At the rev-vdW-DF2 level, CH3CH2OH on Cl-precovered Mo(110) (8.9 Cl/nm²) (1.12 nm² of surface per periodic cell) shows a net QTAIM charge on the adsorbate of 0.00 e, a work function shift upon adsorption of -0.45 eV and a highest-frequency harmonic mode of the adsorbate of 3658 1/cm.
According to rev-vdW-DF2, CH2CN adsorbed on Si-terminated NiSi2(111) precovered with 15.6 Si per nm² (1.15 nm² cell) (remark: the surface itself rearranges; the layer rearranges into a lower form than its reference) has a net QTAIM charge on the adsorbate of -0.69 e, a work function shift upon adsorption of -0.11 eV and a highest-frequency harmonic mode of the adsorbate of 2998 1/cm.
According to rev-vdW-DF2, NO adsorbed on CH3-precovered Ru(0001) with 5.9 CH3 per nm² (1.02 nm² of surface per periodic cell) has a net QTAIM charge on the adsorbate of -0.77 e, a work function shift upon adsorption of 0.49 eV and a highest-frequency harmonic mode of the adsorbate of 1327 1/cm.
At the rev-vdW-DF2 level, Al(CH2CHCH2)Cl on the Al-terminated (100) surface of NiAl shows a net QTAIM charge on the adsorbate of -1.96 e, a work-function difference between the surface with and without the adsorbate, one adsorbate per 1.0 nm² of 0.59 eV and a highest-frequency harmonic mode of the adsorbate of 2948 1/cm.
According to rev-vdW-DF2, OH adsorbed on Ir(211) precovered with 1.8 CH2CHCH2 per nm² (1.09 nm² cell) has a net QTAIM charge on the adsorbate of -0.43 e, a work function shift upon adsorption of 0.09 eV and a highest-frequency harmonic mode of the adsorbate of 3579 1/cm.
At the rev-vdW-DF2 level, BH/Pt(111) shows a net QTAIM charge on the adsorbate of 0.50 e, a work-function difference between the surface with and without the adsorbate, one adsorbate per 1.29 nm² of -0.04 eV and a highest-frequency harmonic mode of the adsorbate of 2540 1/cm.
At the rev-vdW-DF2 level, SiH2Cl2/NiSi(010) (Ni/Si-terminated, axis convention b < a < c) (remark: an adsorbate has partly split) shows a net QTAIM charge on the adsorbate of -1.03 e, a work-function difference between the surface with and without the adsorbate, one adsorbate per 1.16 nm² of -0.21 eV and a highest-frequency harmonic mode of the adsorbate of 2135 1/cm.
According to r2SCAN+rVV10, CoCp2 adsorbed on aminated monoclinic HfO2(001), with 3.8 bridging NH2 and 3.8 bridging OH per nm² (0.95 intact molecules per nm²) (remark: the surface is metastable, as it has a lower form) has a net atoms-in-molecules (Bader) charge on the adsorbate of 0.00 e, a VL shift upon adsorption of -0.21 eV and an absolute value of the Hirshfeld magnetic moment on the adsorbate of 0.97 μB.
According to r2SCAN+rVV10, Sn(NMe2)4 adsorbed on hydroxylated β-Ga2O3(010), with 5.8 terminal OH and 5.8 bridging OH per nm² (0.73 intact molecules per nm²) has a net atoms-in-molecules (Bader) charge on the adsorbate of 0.13 e and a VL shift upon adsorption of -0.37 eV.
At the rev-vdW-DF2 level, H adsorbed on the Si-terminated (112) surface of tetragonal WSi2 with 14.5 preadsorbed O atoms per nm² (1.24 nm² of surface per periodic cell) (remark: the surface itself rearranges; the layer rearranges into a lower form than its reference; may include a further rebuilding of the surface) shows a net QTAIM charge on the adsorbate of -0.31 e, a work function shift upon adsorption of -0.01 eV and a highest-frequency harmonic mode of the adsorbate of 1845 1/cm.
At the rev-vdW-DF2 level, NO adsorbed on Rh(111) precovered with 6.0 Cl per nm² (1.01 nm² cell) shows a net QTAIM charge on the adsorbate of -0.44 e, a work function shift upon adsorption of 0.22 eV and a highest-frequency harmonic mode of the adsorbate of 1512 1/cm.
At the rev-vdW-DF2 level, CH adsorbed on Ni-terminated δ-Ni2Si(100) (axes b < a < c) precovered with 15.3 Si per nm² (1.05 nm² cell) shows a net QTAIM charge on the adsorbate of -1.91 e, a work function shift upon adsorption of -0.05 eV and a highest-frequency harmonic mode of the adsorbate of 2982 1/cm.
According to rev-vdW-DF2, SiCl4 adsorbed on Si-terminated tetragonal MoSi2(112) precovered with 8.1 CO per nm² (1.24 nm² cell) (remark: the surface itself rearranges; the layer rearranges into a lower form than its reference; an adsorbed state may be short-lived; the layer has a lower arrangement that the search missed; may include a further rebuilding of the surface) has a net QTAIM charge on the adsorbate of 0.02 e, a work function shift upon adsorption of -0.09 eV and a highest-frequency harmonic mode of the adsorbate of 588 1/cm.